Calculated properties

Task: estimate the r2SCAN+rVV10 result for Fr2AmCl8 [C2/m].
Answer: magnitude of m_s(Am) with SOC 4.86 Bohr magnetons

Q: What does r2SCAN give for BaSrIrO4 [I4mm]?
A: The magnitude of m_s(Ir) with SOC is 0.21 Bohr magnetons and the net μ_spin (SOC) is 0.46 μB per formula unit.

Task: estimate the r2SCAN result for Sr8Rh3IrO16 [I-4].
Answer: magnitude of m_s(Ir) with SOC 0.42 Bohr magnetons

Task: estimate the r2SCAN+rVV10 result for Pd2VTe6 [C2/m].
Answer: magnitude of m_s(V) with SOC 1.97 Bohr magnetons

Task: estimate the r2SCAN+rVV10 result for Rb2IrBr4F2 [I4/mmm].
Answer: magnitude of m_s(Ir) with SOC 0.37 Bohr magnetons and net μ_spin (SOC) 0.76 μB per formula unit

Q: What does r2SCAN give for NaAgIrF6 [P-31c]?
A: The magnitude of m_s(Ir) with SOC is 0.03 Bohr magnetons and the net μ_spin (SOC) is 0.07 μB per formula unit.

Task: estimate the r2SCAN+rVV10 result for Li2BaIrBr8 [P2/m].
Answer: magnitude of m_s(Ir) with SOC 0.05 Bohr magnetons

Task: estimate the r2SCAN result for Ba2MgPuO6 [Fm-3m].
Answer: magnitude of m_s(Pu) with SOC 0.21 Bohr magnetons

Task: estimate the r2SCAN result for K2IrCl4F2 [I4/mmm].
Answer: magnitude of m_s(Ir) with SOC 0.37 Bohr magnetons

Q: What does r2SCAN give for Ca4Ir6O19 [I23]?
A: The magnitude of m_s(Ir) with SOC is 0.42 Bohr magnetons.

Q: What does r2SCAN+rVV10 give for Na2Ir(OH)6 [P-1]?
A: The magnitude of m_s(Ir) with SOC is 0.34 Bohr magnetons.

Q: What does r2SCAN+rVV10 give for CsAg2IrCl8 [P-1]?
A: The magnitude of m_s(Ag) with SOC is 0.21 Bohr magnetons, the magnitude of m_s(Ir) with SOC is 0.03 Bohr magnetons and the net μ_spin (SOC) is 1.04 μB per formula unit.

Q: What does r2SCAN+U+rVV10 give for Cs2CrSnCl6 [I4/mmm]?
A: The magnitude of m_s(Cr) with SOC is 3.46 Bohr magnetons.

Task: estimate the r2SCAN+U result for NiIrF6 [P-31c].
Answer: magnitude of m_s(Ir) with SOC 0.03 Bohr magnetons and net μ_spin (SOC) 2.03 μB per formula unit

Task: estimate the r2SCAN result for Sr6RuIr2O12 [C2/m].
Answer: magnitude of m_s(Ir) with SOC 0.21 Bohr magnetons

Q: What does r2SCAN+rVV10 give for PdIrBr6 [C2/m]?
A: The magnitude of m_s(Ir) with SOC is 0.02 Bohr magnetons.